compound, space group, theory, remark, result
trigonal MgIr2Sn2 intermetallic, P-3m1, MACE-MPA-0 (machine-learned potential), -, Hill shear modulus 45.94 GPa; VRH Young's modulus 121.9 GPa; C11 159.6 GPa; C12 78.64 GPa; C13 86.28 GPa; C33 263.9 GPa
tetragonal Ta5Rh intermetallic, P4/mmm, PET-OMat-S (machine-learned potential), -, Hill shear modulus 53.87 GPa; VRH Young's modulus 148.3 GPa; C11 251.2 GPa; C12 194.8 GPa; C13 160.3 GPa; C33 265.7 GPa
tetragonal Hf3TiC2N2, P4mm, MACE-MPA-0 (machine-learned potential), -, Hill shear modulus 179.8 GPa; VRH Young's modulus 443.2 GPa; C11 522.2 GPa; C12 169.0 GPa; C13 145.2 GPa; C33 527.1 GPa
K2ThBr6, P-31m, rVV10, -, Hill shear modulus 3.65 GPa; VRH Young's modulus 9.79 GPa; C11 20.09 GPa; C12 9.18 GPa; C13 5.03 GPa; C33 15.35 GPa
ScGaAl, P4/nmm, MACE-MPA-0 (machine-learned potential), -, Hill shear modulus 45.17 GPa; VRH Young's modulus 113.5 GPa; C11 127.1 GPa; C12 71.04 GPa; C13 39.54 GPa; C33 143.9 GPa
MoPd4, I4/m, MEAM (force field), -, Hill shear modulus 59.25 GPa; VRH Young's modulus 162.8 GPa; C11 280.5 GPa; C12 171.1 GPa; C13 191.3 GPa; C33 262.0 GPa
trigonal Ta4W2Mo3 intermetallic, P-3m1, EAM (force field), -, Hill shear modulus 99.78 GPa; VRH Young's modulus 261.8 GPa; C11 372.8 GPa; C12 168.4 GPa; C13 158.3 GPa; C33 375.0 GPa
trigonal HfTi2GeC4, P3m1, SevenNet-0 (machine-learned potential), doubtful: it relaxed to a cell whose proportions differ from the given one's by over 8%, Hill shear modulus 30.80 GPa; VRH Young's modulus 85.23 GPa; C11 240.1 GPa; C12 179.3 GPa; C13 126.8 GPa; C33 98.37 GPa
orthorhombic RbCN, Pmmn, vdW-DF-cx, -, Hill shear modulus 5.01 GPa; VRH Young's modulus 13.69 GPa; Poisson's ratio (Voigt–Reuss–Hill average) 0.365; longitudinal wave speed c_L in a polycrystal 3.141 km/s; transverse elastic wave velocity in the polycrystal 1.448 km/s
NbRhGe, F-43m, PET-OMAD-S (machine-learned potential), -, Hill shear modulus 77.58 GPa; VRH Young's modulus 204.7 GPa; C11 270.6 GPa; C12 147.9 GPa; C44 90.77 GPa; Poisson's ratio (Voigt–Reuss–Hill average) 0.319
trigonal Al2Tl2SSe3, P3m1, DFT (PBEsol), -, Hill shear modulus 30.57 GPa; VRH Young's modulus 77.42 GPa; C11 99.83 GPa; C12 36.78 GPa; C13 31.83 GPa; C33 96.26 GPa
trigonal Be3ZnS3Se, P3m1, MACE-MPA-0 (machine-learned potential), -, Hill shear modulus 43.47 GPa; VRH Young's modulus 110.9 GPa; C11 132.3 GPa; C12 50.84 GPa; C13 46.61 GPa; C33 197.6 GPa
rhombohedral Pb6SnTe7 (lead tin telluride), R-3m, DFT (PBEsol), -, Hill shear modulus 27.84 GPa; VRH Young's modulus 69.26 GPa; C11 80.90 GPa; C12 19.39 GPa; C13 34.99 GPa
rhombohedral SrCaNI, R-3m, DFT (PBEsol), -, Hill shear modulus 30.83 GPa; VRH Young's modulus 76.94 GPa; C11 99.99 GPa; C12 34.48 GPa; C13 24.53 GPa
Hf4ZrRh, P4/mmm, PET-OMat-S (machine-learned potential), -, Hill shear modulus 44.20 GPa; VRH Young's modulus 116.6 GPa; C11 172.0 GPa; C12 74.77 GPa; C13 87.67 GPa; C33 129.7 GPa
cubic strontium hexafluorogermanate, Fm-3m, PET-MAD-S 1.6 (machine-learned potential), -, Hill shear modulus 18.83 GPa; VRH Young's modulus 50.75 GPa; C11 146.7 GPa; C12 9.68 GPa; C44 4.68 GPa; Poisson's ratio (Voigt–Reuss–Hill average) 0.347